DFT results

## Hf(NEtMe)4 adsorbed on Si(100)-(2×1), with one OH and one H on each dimer, and every OH on the same side of the row, coverage 0.42 per nm², reacted: HfC12H33N4 (with H from the surface, on O)
ωB97M-V//r2SCAN+rVV10 results
remark: not checked against measurements; other products may be lower
E_ads for reactive adsorption from the gas phase (negative if exothermic): -2.63 eV

## 3-hexyne adsorbed on amorphous SiO2 with 2.1 OSiMe3 and 2.1 OH per nm², coverage 0.69 per nm², reacted: C7H13 (with CH3 from the surface, on Si)
ωB97M-V//r2SCAN+rVV10 results
remark: not checked against measurements; one small patch, and a learned potential made the glass; the surface is metastable, as it has a lower form; other products may be lower
E_ads for reactive adsorption from the gas phase (negative if exothermic): -1.59 eV

## acetic acid adsorbed on hydroxylated wurtzite ZnO(10-10), with 3.0 terminal OH, 3.0 bridging OH and 3.0 H2O per nm², coverage 0.75 per nm², reacted: split into C2H3O2 (on Zn) and H (on O), 1 O-H bond opened
HSE06-D3//r2SCAN+rVV10 results
remark: not checked against measurements; other products may be lower
E_ads for reactive adsorption from the gas phase (negative if exothermic): -1.08 eV

## HF on clean amorphous HfO2, coverage 0.84 per nm², reacted: split into F (on Hf) and H (on O), 1 F-H bond opened
RPBE-D3//r2SCAN+rVV10 results
remark: not checked against measurements; one small patch, and a learned potential made the glass; other products may be lower
E_ads for reactive adsorption from the gas phase (negative if exothermic): -2.31 eV

## SnCl4 on clean Ru(0001), coverage 0.99 per nm², reacted: split into Sn (on Ru) and 4 × Cl (on Ru), 4 Sn-Cl bonds opened
r2SCAN+rVV10 results
remark: this method missed its lab check
E_ads for reactive adsorption from the gas phase (negative if exothermic): -6.96 eV

## HCOOH precursor or reactant on an unpassivated α-Al2O3(0001) surface, coverage 0.73 per nm², reacted: split into CHO2 (on Al) and H (on O), 1 O-H bond opened
HSE06-D3//r2SCAN+rVV10 results
remark: other products may be lower
E_ads for reactive adsorption from the gas phase (negative if exothermic): -2.41 eV

## F2 adsorption complex on Si0.5Ge0.5(100)-(2x1) at an chlorine coverage of one atom per dimer atom, coverage 0.82 per nm², reacted: split into 2 × F (on Si), 1 F-F bond opened
RPBE-D3//r2SCAN+rVV10 results
remark: not checked against measurements; one random arrangement of the alloy; other products may be lower
E_ads for reactive adsorption from the gas phase (negative if exothermic): -6.18 eV

## SnCl4 adsorbed on bare Ir(111), coverage 0.98 per nm², reacted: split into SnCl3 (on Ir) and Cl (on Ir), 1 Sn-Cl bond opened
rev-vdW-DF2 results
remark: the same calculation in r2SCAN+rVV10 missed its lab check; other products may be lower
E_ads for reactive adsorption from the gas phase (negative if exothermic): -3.17 eV

## HfF4/O-terminated TiN(111), the O filling every site of the would-be next N layer, coverage 1.08 per nm², reacted: split into HfF3 (on O and Ti) and F (on Ti), 1 Hf-F bond opened
vdW-DF2 results
remark: not checked against measurements; an idealized termination; other products may be lower
E_ads for reactive adsorption from the gas phase (negative if exothermic): -1.89 eV

## HCl on fluorinated bixbyite In2O3(111) (10.1 F/nm²), coverage 0.56 per nm², reacted: split into Cl (on In) and H (on F), 1 Cl-H bond opened
RPBE-D3//r2SCAN+rVV10 results
remark: not checked against measurements; one of several forms of this termination; other products may be lower
E_ads for reactive adsorption from the gas phase (negative if exothermic): -0.80 eV

## AlN(0001) with NH2 on three of every four top Al atoms and NH3 on the fourth, with adsorbed HCOOH, coverage 1.00 per nm², reacted: split into CHO2 (unbound) and H (on N), 1 O-H bond opened
r2SCAN+rVV10 results
remark: not checked against measurements; the slab has an unscreened polarization field; other products may be lower
E_ads for reactive adsorption from the gas phase (negative if exothermic): -0.97 eV

## Ti(NMe2)4 adsorbed on hydroxylated anatase TiO2(001), with 4.7 terminal OH per nm², coverage 0.78 per nm², reacted: TiC8H25N4 (with H from the surface, on O)
HSE06-D3//r2SCAN+rVV10 results
remark: not checked against measurements; the real surface's reconstruction is left out; other products may be lower
E_ads for reactive adsorption from the gas phase (negative if exothermic): -2.13 eV

## AsH3 on hydroxylated rutile SnO2 (110) with 4.7 on-top OH and 4.7 bridging OH groups per nm², coverage 0.78 per nm², reacted: split into AsH2 (on O) and H (on O), 1 As-H bond opened
RPBE-D3//r2SCAN+rVV10 results
remark: not checked against measurements; electrons probably enter the slab's conduction band, so it's sensitive to the cell and method; depends on the slab's thickness; other products may be lower
E_ads for reactive adsorption from the gas phase (negative if exothermic): 0.02 eV

## acetylacetone (enol) adsorbed on Mo(110), with half a layer of O in threefold hollows (2×1), coverage 0.89 per nm², reacted: split into C5H7O2 (on Mo) and H (on Mo), 1 O-H bond opened
r2SCAN+rVV10 results
remark: not checked against measurements; other products may be lower
E_ads for reactive adsorption from the gas phase (negative if exothermic): -2.79 eV

## AlEt3 adsorbed on bare Co(0001), coverage 1.19 per nm², reacted: split into AlC4H10 (on Co) and C2H5 (on Co), 1 Al-C bond opened
vdW-DF2 results
remark: the same calculation in r2SCAN+rVV10 missed its lab check; counts from the monomer, though the vapour can be largely dimers; other products may be lower
E_ads for reactive adsorption from the gas phase (negative if exothermic): -0.76 eV

## Si2Cl6 adsorbed on the amorphous InGaZnO4 surface carrying 6.9 OH per square nanometre, coverage 0.86 per nm², reacted: split into Si2Cl5 (on O) and Cl (on Ga), 1 Si-Cl bond opened
ωB97M-V//r2SCAN+rVV10 results
remark: not checked against measurements; one small patch, and a learned potential made the glass; the surface is metastable, as it has a lower form; other products may be lower
E_ads for reactive adsorption from the gas phase (negative if exothermic): -2.64 eV

## MeSO3H adsorbed on β-Si3N4(0001) with 6.0 NH2 and 6.0 NH per nm², coverage 0.67 per nm², reacted: split into CH3SO3 (unbound) and H (on N), 1 O-H bond opened
ωB97M-V//r2SCAN+rVV10 results
remark: not checked against measurements; other products may be lower
E_ads for reactive adsorption from the gas phase (negative if exothermic): -1.53 eV

## F2/β-Ga2O3(010) adsorption system, bare surface, coverage 0.73 per nm², reacted: split into 2 × F (on Ga), 1 F-F bond opened
r2SCAN+rVV10 results
remark: not checked against measurements; the program warned about an electronic state; the gap nearly closes, so it's sensitive to the cell and method; the surface is metastable, as it has a lower form
E_ads for reactive adsorption from the gas phase (negative if exothermic): -6.08 eV

## HBr on clean Cu(111), coverage 1.14 per nm², reacted: split into Br (on Cu) and H (on Cu), 1 Br-H bond opened
r2SCAN+rVV10 results
remark: this method missed its lab check; other products may be lower
E_ads for reactive adsorption from the gas phase (negative if exothermic): -1.99 eV

## EtSH adsorbed on bare W(110), coverage 0.88 per nm², reacted: split into C2H5S (on W) and H (on W), 1 S-H bond opened
rev-vdW-DF2 results
remark: the same calculation in r2SCAN+rVV10 missed its lab check; other products may be lower
E_ads for reactive adsorption from the gas phase (negative if exothermic): -3.32 eV

## TMCS adsorbed on a bare RuO2(110) surface, coverage 0.85 per nm², reacted: split into SiC3H9 (on O) and Cl (on Ru), 1 Si-Cl bond opened
rev-vdW-DF2 results
remark: the same calculation in r2SCAN+rVV10 missed its lab check; other products may be lower
E_ads for reactive adsorption from the gas phase (negative if exothermic): -2.35 eV

## GaN(0001) with NH2 on three of every four top Ga atoms and NH3 on the fourth, with adsorbed OH, coverage 0.95 per nm², reacted: OH2 (with H from the surface, unbound)
RPBE-D3//r2SCAN+rVV10 results
remark: not checked against measurements; the slab has an unscreened polarization field; other products may be lower
E_ads for reactive adsorption from the gas phase (negative if exothermic): -1.06 eV